Calculated properties

1. H_i in amorphous InGaZnO4 generated with a cooling rate of 270 K/ps, sample #7 (168 atoms), Fermi level at the CBM, relative to ½H2: r2SCAN (remark: a learned potential made the glass; not checked against measurements) min. E_f over sites (charge state +1) -1.21 eV, formation energy at the most stable site in charge state -1 (hydride only at charge -1) 0.79 eV
2. oxygen vacancy in amorphous In–Ga–Zn–O (In:Ga:Zn = 2:1:3), sample #4 (162 atoms), Fermi level at the CBM, relative to ½O2: r2SCAN (remark: a learned potential made the glass; not checked against measurements; corrected for the glass's own relaxation) min. E_f over sites (charge state +2) 1.38 eV
3. interstitial H in a non-crystalline In-Ga-Zn mixed oxide (In:Ga:Zn = 3:2:1 by moles of metal), sample #1 (174 atoms), Fermi level at the CBM, relative to ½H2: DD-PBE0 (remark: a learned potential made the glass; not checked against measurements; includes a lasting rearrangement of the glass) most-stable-site formation energy (charge -1, OH plus two adjacent trapped electrons) -0.42 eV
4. interstitial H in amorphous In-Ga-Zn oxide (In:Ga:Zn = 2:1:2), 161-atom sample no. 3, Fermi level at the conduction band minimum, against ½H2: HSE06 (remark: a learned potential made the glass; not checked against measurements) min. E_f over sites (charge state +1) -1.14 eV, formation energy at the most stable site in charge state -1 (hydride only at charge -1) 1.02 eV, most-stable-site formation energy (charge -1, OH plus two adjacent trapped electrons) 0.40 eV
5. interstitial H in amorphous Ga-Zn oxide (Ga:Zn = 1:2), 156-atom sample no. 5, Fermi level at the conduction band minimum, against ½H2: HISS (remark: a learned potential made the glass; not checked against measurements; includes a lasting rearrangement of the glass) most-stable-site formation energy (charge -1, OH plus two adjacent trapped electrons) -0.75 eV
6. oxygen vacancy in amorphous Ga–Zn–O (Ga:Zn = 1:1), sample #4 (162 atoms), Fermi level at the CBM, relative to ½O2: HSE06 (relaxed in HSE06) (remark: a learned potential made the glass; not checked against measurements; corrected for the glass's own relaxation) min. E_f over sites (charge state +2) 3.05 eV, min. E_f over sites (charge state 0) 2.80 eV
7. an O vacancy in amorphous In-Ga-Zn oxide (In:Ga:Zn = 1:2:1), 171-atom sample no. 3, Fermi level at the conduction band minimum, against ½O2: r2SCAN (remark: a learned potential made the glass; not checked against measurements) min. E_f over sites (charge state 0) 2.75 eV
8. an O vacancy in amorphous In-Ga-Zn oxide (In:Ga:Zn = 2:1:1), 171-atom sample no. 1, Fermi level at the conduction band minimum, against ½O2: HSE06 (relaxed in HSE06) (remark: a learned potential made the glass; not checked against measurements; corrected for the glass's own relaxation) min. E_f over sites (charge state +2) 2.17 eV
9. oxygen vacancy in amorphous In–Ga–Zn–O (In:Ga:Zn = 5:1:6), sample #3 (162 atoms), Fermi level at the CBM, relative to ½O2: DD-PBE0 (remark: a learned potential made the glass; not checked against measurements) min. E_f over sites (charge state +2) 2.14 eV, min. E_f over sites (charge state 0) 2.40 eV
10. oxygen vacancy in amorphous Ga–Zn–O (Ga:Zn = 1:5), sample #5 (150 atoms), Fermi level at the CBM, relative to ½O2: HSE06 (relaxed in HSE06) (remark: a learned potential made the glass; not checked against measurements) min. E_f over sites (charge state +2) 3.11 eV, min. E_f over sites (charge state 0) 2.85 eV
11. oxygen vacancy in amorphous In–Ga–Zn–O (In:Ga:Zn = 3:1:2), sample #3 (168 atoms), Fermi level at the CBM, relative to ½O2: HSE06 (remark: a learned potential made the glass; not checked against measurements) min. E_f over sites (charge state +2) 1.80 eV, min. E_f over sites (charge state 0) 2.44 eV
12. hydrogen interstitial (H_i) in amorphous In-Ga oxide with In:Ga = 1:1, sample #6 (180 atoms), Fermi level at the CBM, relative to ½H2: HISS (remark: a learned potential made the glass; not checked against measurements) min. E_f over sites (charge state +1) -0.77 eV, formation energy at the most stable site in charge state -1 (hydride only at charge -1) 0.58 eV
13. hydrogen interstitial (H_i) in amorphous In-Ga oxide with In:Ga = 2:1, sample #5 (180 atoms), Fermi level at the CBM, relative to ½H2: HSE06 (relaxed in HSE06) (remark: a learned potential made the glass; not checked against measurements) min. E_f over sites (charge state +1) -1.07 eV, formation energy at the most stable site in charge state -1 (hydride only at charge -1) 0.96 eV
14. interstitial H in a non-crystalline In-Ga-Zn mixed oxide (In:Ga:Zn = 4:2:3 by moles of metal), sample #3 (168 atoms), Fermi level at the CBM, relative to ½H2: HSE06 (relaxed in HSE06) (remark: a learned potential made the glass; not checked against measurements; includes a lasting rearrangement of the glass) most-stable-site formation energy (charge -1, OH plus two adjacent trapped electrons) -0.71 eV
15. interstitial H in a non-crystalline In-Ga-Zn mixed oxide (In:Ga:Zn = 4:1:1 by moles of metal), sample #2 (174 atoms), Fermi level at the CBM, relative to ½H2: HISS (remark: a learned potential made the glass; not checked against measurements) min. E_f over sites (charge state +1) -0.98 eV, formation energy at the most stable site in charge state -1 (hydride only at charge -1) 0.40 eV
16. an O vacancy in amorphous In-Ga-Zn oxide (In:Ga:Zn = 1:1:4), 156-atom sample no. 6, Fermi level at the conduction band minimum, against ½O2: DD-PBE0 (remark: a learned potential made the glass; not checked against measurements) min. E_f over sites (charge state +2) 2.92 eV, min. E_f over sites (charge state 0) 2.82 eV
17. oxygen vacancy in amorphous In–Ga–Zn–O (In:Ga:Zn = 2:3:1), sample #6 (174 atoms), Fermi level at the CBM, relative to ½O2: r2SCAN (remark: a learned potential made the glass; not checked against measurements) min. E_f over sites (charge state +2) 1.84 eV, min. E_f over sites (charge state 0) 2.68 eV
18. interstitial H in a non-crystalline In-Ga-Zn mixed oxide (In:Ga:Zn = 1:3:2 by moles of metal), sample #6 (168 atoms), Fermi level at the CBM, relative to ½H2: DD-PBE0 (remark: a learned potential made the glass; not checked against measurements) min. E_f over sites (charge state +1) -0.04 eV, formation energy at the most stable site in charge state -1 (hydride only at charge -1) -0.02 eV, most-stable-site formation energy (charge -1, OH plus two adjacent trapped electrons) -0.35 eV
19. hydrogen interstitial (H_i) in amorphous In-Zn oxide with In:Zn = 2:1, sample #3 (168 atoms), Fermi level at the CBM, relative to ½H2: DD-PBE0 (remark: a learned potential made the glass; not checked against measurements) min. E_f over sites (charge state +1) -1.65 eV, formation energy at the most stable site in charge state -1 (hydride only at charge -1) 0.60 eV, most-stable-site formation energy (charge -1, OH plus two adjacent trapped electrons) -0.56 eV
20. an O vacancy in amorphous Ga2O3, 180-atom sample no. 8, Fermi level at the conduction band minimum, against ½O2: DD-PBE0 (remark: a learned potential made the glass; not checked against measurements) min. E_f over sites (charge state +2) 5.45 eV, min. E_f over sites (charge state 0) 3.01 eV
21. hydrogen interstitial (H_i) in amorphous In-Ga oxide with In:Ga = 1:2, sample #5 (180 atoms), Fermi level at the CBM, relative to ½H2: r2SCAN (remark: a learned potential made the glass; not checked against measurements; includes a lasting rearrangement of the glass) most-stable-site formation energy (charge -1, OH plus two adjacent trapped electrons) 0.25 eV
22. interstitial H in amorphous In2O3, 180-atom sample no. 7, Fermi level at the conduction band minimum, against ½H2: HSE06 (remark: a learned potential made the glass; not checked against measurements; includes a lasting rearrangement of the glass) most-stable-site formation energy (charge -1, OH plus two adjacent trapped electrons) 0.30 eV
23. interstitial H in amorphous Ga-Zn oxide (Ga:Zn = 5:1), 174-atom sample no. 8, Fermi level at the conduction band minimum, against ½H2: DD-PBE0 (remark: a learned potential made the glass; not checked against measurements) min. E_f over sites (charge state +1) 0.35 eV, formation energy at the most stable site in charge state -1 (hydride only at charge -1) -0.24 eV, most-stable-site formation energy (charge -1, OH plus two adjacent trapped electrons) -0.34 eV
24. hydrogen interstitial (H_i) in amorphous In-Ga oxide with In:Ga = 1:5, sample #1 (180 atoms), Fermi level at the CBM, relative to ½H2: HSE06 (remark: a learned potential made the glass; not checked against measurements; includes a lasting rearrangement of the glass) most-stable-site formation energy (charge -1, OH plus two adjacent trapped electrons) 0.48 eV